Computed values

## initially bare TiN(100), after 11.2 exchanges per nm² of N for 2 O, one impact of a neutral 25 eV Ar atom, 0° incidence, line of flight 1.72 Å from an O atom sitting 0.4 Å above the top and 1.61 Å from another O atom sitting 0.2 Å above the top, T_slab = 0 K, depths below the topmost host atom (negative above)
r²SCAN molecular dynamics results
remark: one trajectory, not a mean
instantaneous penetration depth of the projectile at 1.2 fs: -3.56 Å
instantaneous penetration depth of the projectile at 7.1 fs: -2.91 Å
instantaneous penetration depth of the projectile at 13 fs: -2.27 Å
instantaneous penetration depth of the projectile at 19 fs: -1.63 Å
instantaneous penetration depth of the projectile at 26.6 fs: -0.93 Å
instantaneous penetration depth of the projectile at 29.4 fs: -0.75 Å